Calculated properties

r2SCAN+U gives SrNiSe<sub>2</sub>O<sub>8</sub> (R-3) an avg. Bader charge (Sr) of 1.72 e, an avg. Bader charge (Ni) of 1.45 e, an avg. Bader charge (Se) of 2.94 e and an avg. Bader charge (O) of -1.13 e.
r2SCAN+rVV10 gives Cs2PO4 (P21/m) a J<sub>s</sub> of 0.076 T.
r2SCAN predicts that MgRh2Al10 (Cmcm) has a lightness (L*) of 85, an a* coordinate in CIELAB color space of -1, a CIELAB b* (+ yellow, − blue) of -1 and a colour coordinate C* (CIELAB) of 1.
r2SCAN+rVV10 predicts that C<sub>5</sub>H<sub>12</sub>AlN (P2<sub>1</sub>/c) has a compression modulus of 10 GPa.
r2SCAN gives Ga<sub>3</sub>V<sub>4</sub>Hf<sub>2</sub>N<sub>3</sub> (C2/c) a V spin moment magnitude (with SOC) of 0.99 μ_B.
r2SCAN gives AgNi4Se8 (F-43m) a shortest Ni–Se distance of 2.39 Å and a shortest Ag–Se distance of 2.50 Å.
r2SCAN predicts that Ga<sub>2</sub>Pd<sub>4</sub>Mg<sub>3</sub> (P-3m1) has a lightness (L*) of 79, an a* coordinate in CIELAB color space of 4, a CIELAB b* (+ yellow, − blue) of 26 and a colour coordinate C* (CIELAB) of 26.
r2SCAN shifted to the HSE06 gap+SOC predicts that PbLiPO<sub>4</sub> (Pna2<sub>1</sub>) has a RI (long-wavelength limit) of 1.86, an optical permittivity ε<sub>opt</sub> of 3.45, an optical constant n at 589 nm of 1.90, a long-wavelength birefringence of 0.012, a birefringence at a wavelength of 589 nm of 0.014 and an Abbe number (ν<sub>d</sub>) of 32.